formula  space group  case  theory  result
ThP  Fm-3m  -  phonons alone in r2SCAN, at 300 K  r2SCAN electron mean free path at 300 K 8.6 nm
Li₄NaSb  #191  -  DFT (r2SCAN)  ρ 2.36 g/cm^3; E_hull (compound itself excluded from the hull) 93 meV per atom; crystal binding energy relative to isolated atoms 2.05 eV/atom; DOS at the Fermi level 0.10 per eV per atom
RhSc₃C₄  #71  -  r2SCAN+rVV10  spectral width of the hyperbolic region 0.51 eV; chroma C* 3; color coordinate L* 72; a* value -2; b* component in CIE L*a*b* color space 3; minimum principal-axis plasma energy ħω_p,min 1.46 eV
Al₁₆Au₇Li₆  #225  -  DFT-PBEsol  atomic volume 16.9 A^3/atom
UPbO₄  #166  -  r2SCAN+rVV10  lowest Γ-point optical vibrational wavenumber 72 cm^-1; maximum phonon frequency ω_max at Γ (with NAC) 697 cm^-1
RbB₂F₇  #15  -  r2SCAN+rVV10  formation energy -3.16 eV/atom
NiMg₂BaH₈  #164  -  r2SCAN+rVV10  formation energy -0.34 eV/atom
SnGeCl2F2  P21  -  hybrid DFT (HSE06)  calculated band gap 4.54 eV
Li2NiH4  I4/mmm  -  DFT-PBEsol  intrinsic resistivity at 300 K 8.2 μΩ cm
Be₂CuBS₄  #7  temperature: 300, bands: hse06, carriers: holes, doping: 19  AMSET (r2SCAN's bands fitted to HSE06's, with spin-orbit coupling)  p-type carrier mobility at 300 K computed with AMSET 219 cm² V⁻¹ s⁻¹; AMSET hole mobility along the second-best axis at 300 K 109 cm² V⁻¹ s⁻¹; relative contribution of polar optical phonons to hole scattering in the pure crystal at 300 K 85 %; inverse hole lifetime due to polar phonons in the impurity-free crystal at 300 K 8.5 per ps; AMSET carrier mobility at a p-type doping level of 10¹⁹ cm⁻³ and T = 300 K 48 cm² V⁻¹ s⁻¹; AMSET electrical conductivity at 300 K for a hole concentration of 10¹⁹ cm⁻³ 76 S/cm
VTiLaO₆  #8  -  DFT (r2SCAN)  ρ 4.72 g/cm^3; E_hull (compound itself excluded from the hull) 122 meV per atom; crystal binding energy relative to isolated atoms 6.55 eV/atom
LuSbO₄  #15  -  DFT (r2SCAN)  magnetization M 0.00 Bohr magnetons per atom
Zn2(BF4)As  P212121  -  DFT (r2SCAN)  ρ 3.81 g/cm^3; E_hull (compound itself excluded from the hull) -29 meV per atom; crystal binding energy relative to isolated atoms 4.04 eV/atom
Ag₂KAs  #139  -  DFT (r2SCAN)  optical permittivity ε_opt 8.62; lowest Γ-point optical vibrational wavenumber 33 cm^-1; maximum phonon frequency ω_max at Γ (with NAC) 233 cm^-1
RhTe₆Cl₃  #167  -  DFT (r2SCAN)  r2SCAN electronic dielectric constant 9.12
Ni₃SbH  #221  -  DFT (r2SCAN)  highest Γ-point phonon frequency without LO–TO splitting 546 cm^-1; wavenumber of the softest optical phonon 129 cm^-1; H Einstein frequency (other atoms held fixed) 544 cm^-1
BeTl₂Li₄Cl₁₂  #1  -  DFT (r2SCAN)  optical permittivity ε_opt 3.47
LiCu₂BF₈  #14  -  r2SCAN+rVV10  E_hull (compound itself excluded from the hull) 58 meV per atom
AuRh₃Ba₂  #166  -  r2SCAN+rVV10  atomic volume 20.7 A^3/atom
BiY  #194  -  DFT-PBEsol  electrical resistivity of a square nanowire 8 nm wide at 300 K 69.9 μΩ cm
Sn₂Th  #63  -  r2SCAN+rVV10  formation energy -0.62 eV/atom
LiAlS2  Pna21  -  DFT (r2SCAN)  ε(0) 6.5
Lu2TlC  P63/mmc  -  DFT (r2SCAN)  formation energy -0.56 eV/atom
ScK₃Si₂O₇  #194  -  DFT (r2SCAN)  ρ 2.93 g/cm^3; E_hull (compound itself excluded from the hull) -44 meV per atom; crystal binding energy relative to isolated atoms 5.67 eV/atom